reaction Ru(cymene)(chd)* → Ru(chd)* + cymene* on Ru(10-15), chd: 1,3-cyclohexadiene, cymene: p-cymene
functional: rev-vdW-DF2
remark: the barrier may be far too high, as the path may not begin at the reactant's lowest pose
length of the breaking Ru-C bond in the transition state: 3.19 angstrom
abs(ν$_{imag}$) at the TS, rigid slab: 11 cm^-1
net Bader charge of the adsorbate at the transition state: -0.80 e
ZPE difference between transition state and initial state: -0.09 eV